Calculated properties

Formula, Case, Method, Remark, C_Q(¹⁷O) [MHz]
amorphous InGaZnO4 quenched at 3 K/ps, "O atom (bonded to 2 In and 1 Ga; 2.63 Å from the defect) at interstitial H (charge -1; as H on metal; nearest metals Zn at 1.6 Å, In at 1.8 Å, In at 3.4 Å, In at 3.4 Å and Zn at 3.4 Å)", HSE06 on r2SCAN geometries, such values missed their lab check; a learned potential made the glass; usually not the lowest form at this charge; includes a lasting rearrangement of the glass, 4.98